Task: estimate the HSE06 result for MgS (space group Pm-3n).
Answer: calculated least direct gap 4.09 eV and calculated band gap with spin-orbit coupling 4.08 eV

Q: What does r2SCAN give for Al2(B3O7)(OH) (space group Pnma)?
A: The energy above hull is 1 meV/atom, the cohesive energy is 6.32 eV/atom and the density is 2.04 g/cm³.

Q: What does r2SCAN+rVV10 give for Ge4Se3S (space group P-1)?
A: The mean Bader basin volume (Ge) is 19.5 Å³, the mean Bader basin volume (Se) is 27.1 Å³ and the mean Bader basin volume (S) is 24.9 Å³.

Q: What does r2SCAN give for Ta2NiPd6 (space group P4_2/mnm)?
A: The field gradient Vzz (Ta) is 2.48 ×10²¹ V/m², the field gradient's asymmetry (Ta) is 0.23, the quadrupole coupling size (Ta) is 190 MHz, the highest NQR line (Ta) is 40.6 MHz, the field gradient Vzz (Ni) is -6.03 ×10²¹ V/m² and the field gradient's asymmetry (Ni) is 0.23.

Task: estimate the r2SCAN shifted to the HSE06 gap result for ZnZrF6 (space group Fm-3m).
Answer: onset of direct absorption at 10 per μm 9.73 eV, direct absorption at 589 nm 0.00 per μm and efficiency of an ideal solar cell 0.5 μm thick by direct absorption 0.0 %

Q: What does r2SCAN+rVV10 give for Ag2WSe4 (space group I-42m)?
A: The bulk over shear modulus is 1.71, the longitudinal sound speed is 2.61 km/s, the transverse sound speed is 1.49 km/s, the mean sound speed is 1.66 km/s, the Debye temperature is 166 K and the minimum lattice thermal conductivity is 0.35 W/(m K).

Q: What does r2SCAN give for La2Pt4GaSb3 (space group P-4m2)?
A: The states at the Fermi level is 0.37 per eV per atom.

Task: estimate the r2SCAN result for TiIr2 (space group Cmmm).
Answer: interband ε2 (0.5 eV) 46, interband ε2 (0.75 eV) 34, interband ε2 (1 eV) 26, interband ε2 (1.25 eV) 26, interband ε2 (1.5 eV) 29 and interband ε2 (2 eV) 36